First-principles data

At the DFT (PBE) level, Co8Si3Ge in Pm (+1% biaxial strain in the (001) plane) shows a lattice constant a of 4.980 Å, a cell parameter along the b axis of 3.774 Å, a cell parameter along the c axis of 7.029 Å, a D_calc of 7.899 g cm⁻³, a mean nearest-neighbour distance of 2.327 Å and a min. Ge–1NN distance of 2.344 Å.

At the DFT (PBEsol) level, cesium thallium titanium hydride (CsTlTiH6) in P3m1 shows a min. optical phonon freq. at Γ (imag. as negative) of 59.50 cm-1, a direction-averaged optical dielectric constant of 8.229 and an isotropically averaged refractive index n(λ → ∞) of 2.869.

At the DFT (PBE) level, the Pt-Ni-Cu compound PtNiCu2 in C2/m (-1.5% biaxial strain in the (010) plane) shows a lattice constant a of 8.541 Å, a cell parameter along the b axis of 2.711 Å, a cell parameter along the c axis of 4.398 Å, a D_calc of 12.67 g cm⁻³, a mean nearest-neighbour distance of 2.540 Å and a min. Ni–1NN distance of 2.549 Å.

At the DFT (PBEsol) level, ordered Mg0.5Zn0.5O in R3m (-0.8% biaxial strain in the (0001) plane) shows a cell volume per atom of 11.7 Å^3/atom.